Calculated properties

| Compound | System | Method | Remark | min E_seg vs. substitutional solute in bulk Rh (E_seg < 0: segregation favored) [eV] |
|---|---|---|---|---|
| Ti solute at the Σ3 (111)[1-10] STGB in fcc Rh | solute coverage of one atom per 0.75 nm² | PBEsol | the same calculation in r2SCAN missed its lab check | -0.10 |